Cs2KRhF6 (#225), neutral Cs-on-K antisite defect, vs. pure elements, 40 atoms/cell
functional: vdW-DF2
remark: doubtful: it includes the strain energy of another functional's geometry
formation energy: 1.7 eV

Mg2RhBiO6 (#146), neutral Bi interstitial, vs. pure elements, 40 atoms/cell
functional: PBEsol
formation energy: 1.4 eV

Co2Ga2Sn (#164), neutral Ga vacancy, vs. pure elements, 30 atoms/cell
functional: LDA
remark: doubtful: it includes the strain energy of another functional's geometry
formation energy: 2.3 eV

In3Ga3WO12 (#146), neutral Ga vacancy, vs. pure elements, 38 atoms/cell
functional: r2SCAN
formation energy: 9.2 eV

Cd5Zn2S4Se3 (#160), neutral Se vacancy (site 1 of 3), vs. pure elements, 42 atoms/cell
functional: r2SCAN+D4
formation energy: 2.6 eV

Hf3ZrRh2 (#123), neutral Zr-on-Hf antisite defect (13-fold site), vs. pure elements, 24 atoms/cell
functional: LDA
remark: doubtful: it includes the strain energy of another functional's geometry
formation energy: 0.0 eV

Sr6NbO8 (#225), neutral O vacancy (5-fold site), vs. pure elements, 30 atoms/cell
functional: MACE-MPA-0 (machine-learned potential)
formation energy: 6.7 eV

Pd2CuSn (#123), neutral Pd vacancy (next to 4 Cu, 4 Pd and 4 Sn), vs. pure elements, 32 atoms/cell
functional: vdW-DF-cx
remark: doubtful: it includes the strain energy of another functional's geometry
formation energy: 1.5 eV

Sc6Te3SeS2 (#12), neutral Te vacancy (site 1 of 2), vs. pure elements, 36 atoms/cell
functional: r2SCAN+SOC
remark: doubtful: it includes the strain energy of another functional's geometry
formation energy: 3.5 eV

SrCaZn2Si2 (P-3m1), neutral Ca vacancy, 24-atom cell, from the pure elements
functional: PBEsol
formation energy: 3.4 eV

HfTiN2 (#141), neutral N vacancy, vs. pure elements, 32 atoms/cell
functional: revTPSS
remark: doubtful: it includes the strain energy of another functional's geometry
formation energy: 3.2 eV

ZrSn3S7Se (#6), neutral S vacancy (site 3 of 7), vs. pure elements, 36 atoms/cell
functional: r2SCAN+D3(BJ)
formation energy: 2.0 eV